{"compound": "SnIrTe4", "space_group": "#12", "method": "rev-vdW-DF2", "density of states within about 0.2 eV of the Fermi level [states/eV per atom]": 0.469}
{"compound": "SnTi3CGe3", "space_group": "P3m1", "method": "r2SCAN", "density of states within about 0.2 eV of the Fermi level [states/eV per atom]": 0.614}
{"compound": "CdPdMgBa", "space_group": "#160", "method": "r2SCAN+SOC", "density of states within about 0.2 eV of the Fermi level [states/eV per atom]": 0.594, "mean Fermi velocity [10⁵ m/s]": 5.244}
{"compound": "HgAlSc2", "space_group": "#225", "system": "cell parameters taken from Sc2AlIn", "method": "LDA", "density of states within about 0.2 eV of the Fermi level [states/eV per atom]": 0.908, "mean Fermi velocity [10⁵ m/s]": 2.474}
{"compound": "Al4Pt", "space_group": "#166", "system": "cell parameters taken from NiAl4", "method": "PBEsol", "density of states within about 0.2 eV of the Fermi level [states/eV per atom]": 0.353}
{"compound": "AuCoSr2P", "space_group": "#123", "method": "PBEsol", "density of states within about 0.2 eV of the Fermi level [states/eV per atom]": 0.527, "elastic constant C11 [GPa]": 108.7, "elastic constant C12 [GPa]": 15.02, "elastic constant C13 [GPa]": 0.55, "elastic constant C33 [GPa]": 219.0, "elastic constant C44 [GPa]": -0.04}
{"compound": "Ti3CuAl2", "space_group": "P3m1", "method": "WC", "density of states within about 0.2 eV of the Fermi level [states/eV per atom]": 0.978}
{"compound": "W2RuN3", "space_group": "#8", "method": "rSCAN", "density of states within about 0.2 eV of the Fermi level [states/eV per atom]": 0.292}
{"compound": "PdNbGe", "space_group": "#187", "method": "r2SCAN", "density of states within about 0.2 eV of the Fermi level [states/eV per atom]": 0.695, "Drude plasma energy (mean over directions) [eV]": 4.223, "Drude plasma energy (in the basal plane) [eV]": 4.036, "Drude plasma energy (along c) [eV]": 4.573, "resistivity times mean free path, ρλ (mean over directions) [10⁻¹⁶ Ω m²]": 11.48, "resistivity times mean free path, ρλ (in the basal plane) [10⁻¹⁶ Ω m²]": 12.76}
{"compound": "TlHgF6", "space_group": "#2", "method": "r2SCAN+D3(BJ)+SOC", "density of states within about 0.2 eV of the Fermi level [states/eV per atom]": 0.588}
{"compound": "FeTi3", "space_group": "#71", "method": "LDA", "density of states within about 0.2 eV of the Fermi level [states/eV per atom]": 1.127, "mean Fermi velocity [10⁵ m/s]": 2.296}
{"compound": "VRuPtPd", "space_group": "Pmmm", "method": "LDA", "density of states within about 0.2 eV of the Fermi level [states/eV per atom]": 1.012, "mean Fermi velocity [10⁵ m/s]": 2.966}
{"compound": "Hf2CS", "space_group": "R-3m", "method": "HSE06", "density of states within about 0.2 eV of the Fermi level [states/eV per atom]": 0.247, "mean Fermi velocity [10⁵ m/s]": 4.748}
{"compound": "Ga3PdPt2Mg3", "space_group": "#189", "method": "LDA", "remark": "doubtful", "density of states within about 0.2 eV of the Fermi level [states/eV per atom]": 0.300}
{"compound": "HfCo2Si2", "space_group": "#139", "system": "biaxial ε∥ = -2%, (110) plane", "method": "HSE06", "density of states within about 0.2 eV of the Fermi level [states/eV per atom]": 0.281, "energy relative to the unstrained cell [meV/atom]": 15.71, "mean in-plane stress, positive in tension [GPa]": -10.00}
{"compound": "Ta5Pt", "space_group": "C2/m", "method": "AM05", "density of states within about 0.2 eV of the Fermi level [states/eV per atom]": 0.665}
{"compound": "Y3MgN", "space_group": "#47", "method": "optPBE-vdW", "density of states within about 0.2 eV of the Fermi level [states/eV per atom]": 0.779}
{"compound": "NiRu2Mo", "space_group": "#187", "system": "under an applied pressure of 4.5 GPa", "method": "PBEsol", "density of states within about 0.2 eV of the Fermi level [states/eV per atom]": 1.284, "mean Fermi velocity [10⁵ m/s]": 3.152, "Drude plasma energy (mean over directions) [eV]": 6.104, "Drude plasma energy (in the basal plane) [eV]": 6.361, "Drude plasma energy (along c) [eV]": 5.557, "resistivity times mean free path, ρλ (mean over directions) [10⁻¹⁶ Ω m²]": 5.590}
{"compound": "Zn3Al", "space_group": "#166", "method": "r2SCAN+D3(BJ)", "density of states within about 0.2 eV of the Fermi level [states/eV per atom]": 0.272, "mean Fermi velocity [10⁵ m/s]": 14.06}
{"compound": "Al2CuPd", "space_group": "#123", "system": "cell parameters taken from PdCuZn2", "method": "r2SCAN", "density of states within about 0.2 eV of the Fermi level [states/eV per atom]": 0.214, "mean Fermi velocity [10⁵ m/s]": 11.49}
{"compound": "TiSn2", "space_group": "Fddd", "method": "HSE06", "density of states within about 0.2 eV of the Fermi level [states/eV per atom]": 0.313}
{"compound": "ReIn", "space_group": "P6/mmm", "system": "on the lattice of MnIn", "method": "PBEsol+SOC", "density of states within about 0.2 eV of the Fermi level [states/eV per atom]": 0.503}
{"compound": "TaZnAl", "space_group": "P4/nmm", "method": "PBEsol", "density of states within about 0.2 eV of the Fermi level [states/eV per atom]": 0.481, "Drude plasma energy (mean over directions) [eV]": 5.077, "Drude plasma energy (in the basal plane) [eV]": 5.633, "Drude plasma energy (along c) [eV]": 3.723, "resistivity times mean free path, ρλ (mean over directions) [10⁻¹⁶ Ω m²]": 12.03, "resistivity times mean free path, ρλ (in the basal plane) [10⁻¹⁶ Ω m²]": 9.788}
{"compound": "Cu5Sc", "space_group": "#216", "method": "WC", "density of states within about 0.2 eV of the Fermi level [states/eV per atom]": 0.605}
{"compound": "ScGe", "space_group": "Cmcm", "method": "GAM", "density of states within about 0.2 eV of the Fermi level [states/eV per atom]": 0.494, "mean Fermi velocity [10⁵ m/s]": 4.997}
{"compound": "YZn3Ni2", "space_group": "Cmmm", "method": "r2SCAN", "density of states within about 0.2 eV of the Fermi level [states/eV per atom]": 0.548}
{"compound": "ScZrN", "space_group": "P-6m2", "system": "+1.5% biaxial strain in the (11-20) plane", "method": "PBEsol", "density of states within about 0.2 eV of the Fermi level [states/eV per atom]": 0.378, "energy relative to the unstrained cell [meV/atom]": 5.773, "mean in-plane stress, positive in tension [GPa]": 3.917}
{"compound": "In2Se", "space_group": "#63", "method": "HSE06", "density of states within about 0.2 eV of the Fermi level [states/eV per atom]": 0.188}
{"compound": "MoTa", "space_group": "#227", "method": "LAK", "density of states within about 0.2 eV of the Fermi level [states/eV per atom]": 0.780, "mean Fermi velocity [10⁵ m/s]": 6.145}
{"compound": "ordered Sn0.5Ge1.5C", "space_group": "#8", "method": "HSE12s", "density of states within about 0.2 eV of the Fermi level [states/eV per atom]": 0.260}
{"compound": "AuGeBi", "space_group": "#156", "method": "LDA", "density of states within about 0.2 eV of the Fermi level [states/eV per atom]": 0.448, "mean Fermi velocity [10⁵ m/s]": 11.19}
{"compound": "ZrPd2Ga", "space_group": "Fm-3m", "method": "HSE12", "density of states within about 0.2 eV of the Fermi level [states/eV per atom]": 0.484, "mean Fermi velocity [10⁵ m/s]": 5.027}